First-principles data

At the r²SCAN+rVV10 level, K3Nb3Si2O13 (P-62m) shows a density of 3.96 g/cm³, an energy above competing phases of 10 meV/atom and a cohesive energy of 6.22 eV/atom. According to DFT-PBE, Na5LiO3 (C2/m) has a density of 2.28 g/cm³, an energy above competing phases of 44 meV/atom and a cohesive energy of 3.08 eV/atom. At the r²SCAN+U level, KBaCoF6 (F-43m) shows a density of 4.50 g/cm³ and an energy above competing phases of -10 meV/atom. At the DFT-r2SCAN level, Ni3Be (P4/mmm) shows a density of 8.00 g/cm³, an energy above competing phases of 44 meV/atom, a cohesive energy of 4.63 eV/atom and a states at Fermi level of 1.30 per eV per atom. According to DFT-r2SCAN, HfOsB2 (Pnma) has a density of 14.27 g/cm³, a cohesive energy of 7.43 eV/atom and a states at Fermi level of 0.209 per eV per atom. At the DFT-r2SCAN level, MnAg5O2 (R-3m) shows a density of 8.83 g/cm³, an energy above competing phases of 39 meV/atom, a cohesive energy of 3.62 eV/atom and a states at Fermi level of 0.34 per eV per atom. According to r²SCAN+rVV10, MgSO3·5H2O (P1) has a density of 1.99 g/cm³, an energy above competing phases of 30 meV/atom and a cohesive energy of 3.88 eV/atom. At the DFT-PBE level, inverse perovskite Nd3PbN shows a density of 8.47 g/cm³, an energy above competing phases of -35 meV/atom and a states at Fermi level of 0.59 per eV per atom.